Simulation summary

single Hf-for-Al substitution in the terminating Al plane of NiAl(100) by r2SCAN+rVV10 on rescaled rev-vdW-DF2 geometries (remark: the same calculation in rev-vdW-DF2 missed its lab check on pure metals; the clean slab may be magnetic) => substitutional energy of Hf at the Al site (μ_Hf and μ_Al from the pure solids) 0.21 eV
AlH2F adsorbed on Al-terminated D023-ZrAl3(110) by optB88-vdW//rev-vdW-DF2 (remark: the same calculation in rev-vdW-DF2 missed its lab check) => adsorbate binding energy (negative = attractive) -2.00 eV, formation energy w.r.t. Al(s) + HF(g) + H2(g) -2.67 eV
inward diffusion of H at the Mo(100) surface, the most weakly bound atom of an adsorbed layer of 15.1 H atoms/nm² (12 per cell), with the others left on the surface, from its most stable site on the surface to that up to 2.15 Å deep, no tunneling by rev-vdW-DF2 + harmonic transition-state theory (remark: not checked against measurements) => log10 k (k in s⁻¹) at 200 °C 0.2, log10 k (k in s⁻¹) at 300 °C 2.4, log10 k (k in s⁻¹) at 400 °C 4.0
interfacial Ge dangling bond (Si₂Ge back-bonds) at SiO2 on unstrained Si0.5Ge0.5(001), 1.4 Å into the Si0.5Ge0.5 from interface 1, total charge 0, reaction: Ge-H + H2O → Ge-OH + H2 by hybrid DFT (HSE06) (remark: one path at one site in one model; not checked against measurements) => E(initial) w.r.t. isolated passivated site (q = 0) + gas-phase H2O 0.18 eV, energy at the top of the reaction barrier, taking the isolated uncharged passivated site plus H2O in vacuum as zero 1.84 eV, final-state energy relative to the isolated neutral passivated site and gas-phase H2O 0.68 eV